Calculated properties

cubic LiZnSb by DFT (r2SCAN) => rms displacement along one axis at 0 K (Li) 0.096 Å, rms displacement along one axis at 0 K (Zn) 0.051 Å, rms displacement along one axis at 0 K (Sb) 0.040 Å
triclinic GaAl$_{3}$O$_{6}$ (space group P-1) by DFT (r2SCAN) => rms displacement along one axis at 0 K (Ga) 0.035 Å, rms displacement along one axis at 0 K (Al) 0.042 Å, rms displacement along one axis at 0 K (O) 0.050 Å